First-principles data

With DFT (r2SCAN), we obtain for a Ga atom (bonded to 5 O; 3.98 Å from the defect) at an O vacancy with two H 2.2 and 4.7 Å away (charge +2; as one H on metal and a hydroxyl; the missing O was bonded to 2 In, 1 Ga and 1 Zn; the metals nearest to the vacant site are Zn at 2.0 Å, Ga at 2.1 Å, In at 2.5 Å, In at 2.9 Å and Ga at 3.2 Å) in In-Ga-Zn oxide (amorphous, 1:2:1 metal atomic ratio) (remark: such values missed their lab check; a learned potential made the glass) a ⁷¹Ga NMR quadrupolar coupling parameter C_Q of 14.7 MHz and an asymmetry ηQ of the quadrupole coupling tensor of 0.70. Calculations on a Ga atom (bonded to 4 O; 3.67 Å from the defect) at an O vacancy with one H 3.5 Å away (charge -1; as H on metal; the missing O was bonded to 1 Ga and 3 Zn; the metals nearest to the vacant site are Zn at 1.5 Å, Ga at 1.7 Å, Zn at 2.0 Å, In at 3.3 Å and Ga at 3.5 Å) in In-Ga-Zn oxide (amorphous, 3:2:1 metal atomic ratio) with HSE06 on r2SCAN geometries (remark: such values missed their lab check; a learned potential made the glass; metals trap two of the electrons, and in HSE06 such forms are almost never as stable as charge +1) yield a ⁷¹Ga NMR quadrupolar coupling parameter C_Q of 17.9 MHz. Calculations on a Ga atom (bonded to 5 O; 2.06 Å from the defect) at an O vacancy with one H 4.4 Å away (charge +1; as H on metal; the missing O was bonded to 1 In and 2 Ga; the metals nearest to the vacant site are Ga at 2.1 Å, Ga at 2.5 Å, In at 2.7 Å, In at 3.1 Å and Ga at 3.2 Å) in amorphous In-Ga-O with In:Ga = 2:1 with DFT (r2SCAN) (remark: such values missed their lab check; a learned potential made the glass; the sign means little, as η is near 1) yield a ⁷¹Ga NMR quadrupolar coupling parameter C_Q of -9.6 MHz and an asymmetry ηQ of the quadrupole coupling tensor of 0.94. Calculations on a Ga atom (bonded to 4 O at 1.86 to 1.91 Å) in In-Ga-Zn oxide (amorphous, 2:3:1 metal atomic ratio) (defect-free, melt-quenched sample 8) with LAK on r2SCAN geometries (remark: such values missed their lab check; a learned potential made the glass) yield a ⁷¹Ga NMR quadrupolar coupling parameter C_Q of -11.3 MHz.